First-principles data

1. 413 MAX phase Ti₄AlN₃, ε_[0001] = +1.5%, uniaxial: PET-MAD-S 1.6+D3(BJ) (machine-learned potential) total energy per atom referenced to zero strain 2.356 meV atom⁻¹, longitudinal stress in uniaxial tension (+) or compression (−) 4.576 GPa
2. Rb₄CrPtF₁₂ (space group R3̄m), constrained to the K₄CrPtF₁₂ lattice: hybrid DFT (HSE06) computed band-gap energy 0.0 eV